DFT results

| Crystal | Symmetry | Case | Theory | Remark | Specific surface energy [J/m²] | observed |
|---|---|---|---|---|---|---|
| Co$_{2}$Cu$_{3}$(001) | Immm, orthorhombic | 12.6-Å-thick slab | EAM (force field) | - | 2.3 | - |
| wurtzite aluminum nitride(10$\bar{1}$0) | - | 8.1-Å-thick slab | r2SCAN meta-GGA | - | 2.4 | - |
| hexagonal Na3Bi | P63/mmc | (0001) surface, 9.6 Å film | PET-OMAD-S (machine-learned potential) | - | 0.2 | - |
| NaCl-type tin monoselenide(110) | - | 10.5-Å-thick slab | WC | doubtful: it includes the strain energy of another functional's geometry | 0.5 | - |
| LaFe$_{2}$Ge$_{2}$(100) | I4/mmm, tetragonal | 8.2-Å-thick slab | MACE-MPA-0 (machine-learned potential) | - | 1.2 | - |
| zinc-blende ZnTe(110) | - | 4.4-Å-thick slab | PET-MAD-S 1.6 (machine-learned potential) | - | 0.3 | surface energy 0.56 J/m² ((110) face, fracture energy, fracture experiments) |
| HfWN2O2 | Pc | (010) surface, 10.1 Å film | PET-OMat-S (machine-learned potential) | - | 0.6 | - |
| Sn$_{3}$Bi$_{2}$(0001) | P$\bar{3}$m1, trigonal | 21.0-Å-thick slab | GGA-PBE | - | 0.2 | - |
| NaAlGe(100) | P4/nmm, tetragonal | 10.5-Å-thick slab | PET-MAD-S 1.6 (machine-learned potential) | - | 0.6 | - |
| ScInO$_{3}$(0001) | R$\bar{3}$, rhombohedral | 14.2-Å-thick slab | GGA-PBEsol | doubtful: it includes the strain energy of another functional's geometry | 1.4 | - |
| wurtzite cadmium selenide(11$\bar{2}$0) | - | 8.6-Å-thick slab | BLYP+D3(BJ) | - | 0.5 | - |
| ordered CoGe$_{0.5}$Si$_{0.5}$(001) | P2$_{1}$, monoclinic | 13.7-Å-thick slab | SevenNet-l3i5 (machine-learned potential) | - | 1.6 | - |
| rock-salt hafnium carbide(001) | Fm$\bar{3}$m, cubic | 9.2-Å-thick slab | GGA-PBE | doubtful: it includes the strain energy of another functional's geometry | 1.8 | HfC (phase not stated): mean surface energy 1.825 J/m² (1773 K, multiphase equilibrium) |
| WMo$_{2}$Si$_{6}$(001) | C222, orthorhombic | 19.7-Å-thick slab | r2SCAN meta-GGA | doubtful: it includes the strain energy of another functional's geometry | 2.0 | - |
| TiNbB$_{2}$(010) | Amm2, orthorhombic | 4.9-Å-thick slab | DFT-LDA | doubtful: it includes the strain energy of another functional's geometry | 4.1 | - |
| epsilon-Ag$_{3}$Sn(100) | - | 12.2-Å-thick slab | PBE+D3(BJ) | doubtful: it includes the strain energy of another functional's geometry | 1.1 | - |
| Ga$_{2}$NAs(11$\bar{2}$0) | P3m1, trigonal | 3.6-Å-thick slab | GGA-PBE | - | 0.0 | - |
| AgInSn(11$\bar{2}$0) | P3m1, trigonal | 6.9-Å-thick slab | DFT-LDA | doubtful: it includes the strain energy of another functional's geometry | 0.5 | - |
| vacancy-ordered double perovskite rubidium hexachlorotellurate(111) | - | 18.3-Å-thick slab | LAK | doubtful: it includes the strain energy of another functional's geometry | 0.1 | - |
| fcc cobalt(111) | - | 16.0-Å-thick slab | MEAM (force field) | - | 2.1 | Co (Fm-3m): mean surface energy 1.95 J/m² (solid at melting point) |
| α-PbO2-type germania(100) | - | 8.7-Å-thick slab | DFT-LDA | doubtful: it includes the strain energy of another functional's geometry | 1.9 | - |
| WC-type molybdenum phosphide(11$\bar{2}$0) | - | 8.1-Å-thick slab | SevenNet-l3i5 (machine-learned potential) | - | 1.7 | - |
| InGaAlAs$_{3}$(010) | Cm, monoclinic | 8.2-Å-thick slab | r2SCAN meta-GGA | doubtful: it includes the strain energy of another functional's geometry | 0.7 | - |
| L12 Ni3Fe | Pm-3m | (111) surface, 6.1 Å film | DFT-LDA | doubtful: it includes the strain energy of another functional's geometry | 2.6 | - |